Calculated properties

compound, symmetry, theory, result
FrKLaAgCl6, F-43m, PBEsol, lowest zone-center optical phonon frequency (negative if imaginary) -53.02 cm^-1; mean high-frequency relative permittivity 3.214; spectral reflectance at 589 nm 10.08 %; real refractive index (589 nm) 1.930; k (589 nm) 0.000; real refractive index (193 nm) 1.789
WIrNi4, "F-43m, #216", MACE-MPA-0 (machine-learned potential), longitudinal acoustic velocity (polycrystalline average) 6.027 km s⁻¹; transverse sound velocity vt of the polycrystalline aggregate 3.183 km s⁻¹; Debye temperature ΘD from the average sound velocity 462.5 K